- monoclinic Sn2Pb2Se2TeS in Cm: PBEsol (remark: doubtful: this method may have relaxed the cell to another structure than the given one; without LO-TO splitting) highest Γ-point phonon frequency 169 1/cm
- Na2WO2F4 in C2/m: PET-OMat-S (machine-learned potential) min. optical phonon freq. at Γ (imag. as negative) -81.25 1/cm
- monoclinic ScGe2SbSe4S in Cm: HSE12+SOC electron band mass 0.23 m₀
- Ti2MoGeSi5 in C2: HSE06 ΔE_f -0.52 eV/atom
- trigonal Cd2MgS3 in P-3m1: r2SCANh calculated band gap 2.02 eV
- V2Zn5In in C222: PET-OMat-S (machine-learned potential) Hill-averaged shear modulus G_H 14.57 GPa, E_VRH 40.99 GPa, VRH Poisson's ratio 0.407, v_L (polycrystal) 3.618 km/s, v_t (polycrystal) 1.435 km/s, Debye temperature from elastic constants 192.3 K
- rhombohedral GaCsS2 in R-3m, on the lattice of CsScS2: WC calculated band gap 1.22 eV
- monoclinic InLuK2O4 in P2/m: r2SCANh calculated minimum vertical band gap 3.947 eV